Experimentally, Sb (R-3m) has a bulk modulus of 36.9 GPa (piston displacement). According to PET-OMAD-S (machine-learned potential), bcc elemental antimony has a bulk modulus of 68 GPa. At the PET-OMat-S (machine-learned potential) level, the scandium aluminum germanide Sc3AlGe (space group Pm-3m, No. 221) shows a lowest optical phonon at the zone centre (negative if imaginary) of -31.85 cm⁻¹. According to SevenNet-0 (machine-learned potential), Ca2H3PO6 (space group P-62m, No. 189) has a lowest optical phonon at the zone centre (negative if imaginary) of 98.45 cm⁻¹. According to PBEsol, the lutetium yttrium aluminum oxide LuYAl2O6 (space group P4/mmm, No. 123) (at 6 GPa) has a change in volume of -2.578 %. According to MACE-MPA-0 (machine-learned potential), Sb2Ga2P3As (space group Pm, No. 6) (remark: without LO-TO splitting) has a top optical phonon of 304 cm-1. According to HSE06@PBE, Y2SSe2 (space group P-6m2, No. 187) (+1% biaxial strain in the (0001) plane) has a calculated band gap of 1.85 eV. According to LDA, the aluminum bismuth iron oxide AlBiFe2O6 (space group R3, No. 146) has a net moment of 0.00 μB/atom. At the PBE level, MgS (magnesium monosulfide) (space group P6_3mc, No. 186) (-0.5% uniaxial strain along [1-100]) shows a mean electron mass of 0.26 m_e. At the PET-OMAD-S (machine-learned potential) level, RuVO4 (space group Cmmm) (-1.5% biaxial strain in the (001) plane) shows a volume of 9.7 Å³/atom. According to revPBE, the indium gallium aluminum nitride InGa6AlN8 (space group P-42m, No. 111) (-2.4% biaxial strain in the (001) plane) has a calculated band gap of 1.61 eV. At the r2SCAN level, chalcopyrite-type zinc germanium diphosphide shows an elastic constant C13 of 59.51 GPa, an elastic constant C33 of 135.5 GPa, an elastic constant C44 of 71.17 GPa, a Poisson's ratio (Hill average) of 0.231, a longitudinal speed of sound in a polycrystal of 6.158 km/s and a transverse speed of sound in a polycrystal of 3.643 km/s. According to LDA, the calcium zirconium arsenide CaZrAs2 (space group R-3m, No. 166) has an energy of formation of -1.26 eV/atom.